crystal  space group  theory  shear modulus (Hill average) [GPa]  Young's modulus (Hill average) [GPa]  highest zone-centre vibration of the computed cell [cm⁻¹]  energy of mixing from MoNi2Si3 and MoCo2Si3 in the R3m structure [meV/atom]  Poisson's ratio (Hill average)  longitudinal speed of sound in a polycrystal [km/s]
Mo2CoNi3Si6  Pm  MACE-MPA-0 (machine-learned potential)  56.89  154.1  392.7  -13.93  0.354  6.458